Formula	Space group	System	Functional	Result
ordered Sn0.5Ge0.5C2	P3m1, no. 156	-	PET-OMAD-S (machine-learned potential)	ΔEf 1.1 eV/atom
ordered Ge0.5Si3.5C	Cm, no. 8	-	rVV10	N(E) within ~0.2 eV of EF 0.035 states/eV per atom
La4Ga2O	I4/mmm	-	MACE-MPA-0 (machine-learned potential)	isotropic shear modulus μ (Hill approximation) 26.12 GPa; Young's modulus E in the Hill approximation 68.87 GPa; C11 109.2 GPa; C12 39.59 GPa; C13 42.96 GPa; C33 98.73 GPa
Na2LiSbSe4	I-4	on the lattice of Na2LiPSe4	r2SCAN meta-GGA	me* 0.64 mₑ